Crystal  Symmetry  System  Method  Remark  Result
bixbyite In2O3  Ia-3  complex of a F-for-O substitution and the F interstitial, charge +1, spin 1/2, about C1 symmetry, nucleus: F with 3 In at 2.16 to 2.31 Å, 1 O at 2.39 Å and 1 F at 2.41 Å, part of the defect, 2.39 Å from the atom with the most spin  HSE06  in a test radical the isotropic part was over 25% off the all-electron value  isotropic ¹⁹F hyperfine coupling constant 27.0 MHz; axial component b of the fluorine-19 hyperfine interaction (A∥ = a_iso + 2b) 66.9 MHz
zinc-blende Si0.5Ge0.5  F-43m  complex of a vacancy on the Ge sublattice and the F interstitial, an ordered alloy, charge -1, spin 1, about Cs symmetry, nucleus: F with 1 Si at 1.63 Å, part of the defect, 2.84 Å from the atom with the most spin  PBEsol on HSE06 geometries  rough, as it's sensitive to the k-mesh; in a test radical the isotropic part was over 25% off the all-electron value  isotropic ¹⁹F hyperfine coupling constant -1.91 MHz; axial component b of the fluorine-19 hyperfine interaction (A∥ = a_iso + 2b) -3.20 MHz
low quartz (SiO2)  -  complex of an Al-for-Si substitution and the F interstitial, charge +1, spin 1/2, about C1 symmetry, nucleus: F with 1 O at 1.41 Å, part of the defect, 2.98 Å from the atom with the most spin  r2SCAN on HSE06 geometries  a lower, rearranged state exists; HSE06, which gave the structure, may spread the hole too far; in a test radical the isotropic part was over 25% off the all-electron value  isotropic ¹⁹F hyperfine coupling constant -4.82 MHz; axial component b of the fluorine-19 hyperfine interaction (A∥ = a_iso + 2b) 0.62 MHz
Ge-I  -  complex of a monovacancy and the F interstitial, at the measured lattice, charge -2, spin 1/2, about C1 symmetry, nucleus: F with 1 Ge at 1.80 Å, part of the defect, 2.6 Å from the atom with the most spin  DD-PBE0 on HSE06 geometries  probably depends on the cell's size; sensitive to the k-mesh  isotropic ¹⁹F hyperfine coupling constant 20.3 MHz; axial component b of the fluorine-19 hyperfine interaction (A∥ = a_iso + 2b) 16.2 MHz; local spin population from Voronoi analysis 0.020 electrons
wurtzite GaN  P63mc  F on N's site next to a vacancy of Ga, charge 0, spin 1/2, about C1 symmetry, nucleus: F with 3 Ga at 2.06 to 2.11 Å, part of the defect, 3.62 Å from the atom with the most spin  HSE06  in a test radical the isotropic part was over 25% off the all-electron value  isotropic ¹⁹F hyperfine coupling constant -3.95 MHz; axial component b of the fluorine-19 hyperfine interaction (A∥ = a_iso + 2b) 1.88 MHz
monoclinic HfO2  -  complex of an Al-for-Hf substitution and the F interstitial, charge -1, spin 1/2, about C1 symmetry, nucleus: F with 3 Hf at 2.12 to 2.66 Å and 3 O at 2.36 to 2.42 Å, part of the defect, 2.36 Å from the atom with the most spin  HSE06  this charge is never the stable one; in a test radical the isotropic part was over 25% off the all-electron value  isotropic ¹⁹F hyperfine coupling constant -8.08 MHz; axial component b of the fluorine-19 hyperfine interaction (A∥ = a_iso + 2b) 2.95 MHz
diamond cubic Si  -  complex of C at a substitutional site and the F interstitial, charge 0, spin 1/2, about Cs symmetry, nucleus: F with 2 Si at 1.75 to 1.83 Å, part of the defect, 1.83 Å from the atom with the most spin  DD-PBE0 on HSE06 geometries  this charge is never the stable one; probably depends on the cell's size; rough, as it's sensitive to the k-mesh  isotropic ¹⁹F hyperfine coupling constant 163 MHz; axial component b of the fluorine-19 hyperfine interaction (A∥ = a_iso + 2b) 6.24 MHz